DFT results

Task: estimate the r2SCAN, from the optical spectrum result for BaRu2Sb2 in No. 139.
Answer: Drude plasma frequency 3.07 eV

Task: estimate the r2SCAN, from the optical spectrum result for BaAu2 in No. 191.
Answer: Drude plasma frequency 4.16 eV

Task: estimate the r2SCAN+rVV10, from the optical spectrum result for NbSnSb in No. 69.
Answer: Drude plasma frequency 2.98 eV

Q: What does r2SCAN, from the optical spectrum give for Na5CaRh2Ge2 in No. 99?
A: The Drude plasma frequency is 3.44 eV.

Task: estimate the r2SCAN, from the optical spectrum result for MgPdZn in No. 62.
Answer: Drude plasma frequency 6.01 eV

Task: estimate the r2SCAN, from the optical spectrum result for BaCdSnAs in P4/nmm (wavelength: 1550, thickness: 10).
Answer: Drude plasma frequency 4.28 eV

Task: estimate the r2SCAN, from the optical spectrum result for CaPtCd in Pnma.
Answer: Drude plasma frequency 4.49 eV

Task: estimate the PBEsol, from the optical spectrum result for Na4AuHg in No. 97 (wavelength: 633, thickness: 10).
Answer: Drude plasma frequency 5.78 eV

Task: estimate the r2SCAN, from the optical spectrum result for Mg2AuZn3 in No. 194.
Answer: Drude plasma frequency 6.07 eV

Task: estimate the r2SCAN+rVV10, from the optical spectrum result for CsInI3 in No. 221.
Answer: Drude plasma frequency 2.90 eV

Q: What does r2SCAN, from the optical spectrum give for LiInGa in Cmcm?
A: The Drude plasma frequency is 7.23 eV.

Task: estimate the r2SCAN, from the optical spectrum result for SrCaCu4As4 in P4mm.
Answer: Drude plasma frequency 4.61 eV

Q: What does PBEsol, from the optical spectrum give for NiPdSb2 in No. 164 (wavelength: 300, thickness: 10)?
A: The Drude plasma frequency is 5.91 eV.

Q: What does r2SCAN, from the optical spectrum give for Mg2PtSb in No. 216?
A: The Drude plasma frequency is 5.47 eV.

Task: estimate the PBE, from the optical spectrum result for Li3B2H in No. 63 (wavelength: 633, thickness: 10).
Answer: Drude plasma frequency 2.30 eV

Task: estimate the r2SCAN+rVV10, from the optical spectrum result for YHCl in No. 166.
Answer: Drude plasma frequency 1.50 eV

Q: What does PBEsol, from the optical spectrum give for MgAuAl2 in No. 63 (wavelength: 250, thickness: 10)?
A: The Drude plasma frequency is 6.00 eV.

Q: What does r2SCAN, from the optical spectrum give for CaScNi2As2 in No. 194?
A: The Drude plasma frequency is 3.55 eV.

Q: What does r2SCAN, from the optical spectrum give for BaAg5 in P6/mmm?
A: The Drude plasma frequency is 5.17 eV.

Q: What does r2SCAN+rVV10, from the optical spectrum give for Mg4Rh2ZnSn in No. 123?
A: The Drude plasma frequency is 5.42 eV.

Q: What does r2SCAN, from the optical spectrum give for TaSeS2 in No. 11?
A: The Drude plasma frequency is 5.07 eV.

Q: What does PBEsol, from the optical spectrum give for CaZnC3 in No. 191 (wavelength: 532, thickness: 10)?
A: The Drude plasma frequency is 4.41 eV.

Q: What does r2SCAN+rVV10, from the optical spectrum give for K5Bi4 in C2/m?
A: The Drude plasma frequency is 1.20 eV.

Task: estimate the r2SCAN, from the optical spectrum result for ScCo in Pm-3m.
Answer: Drude plasma frequency 3.50 eV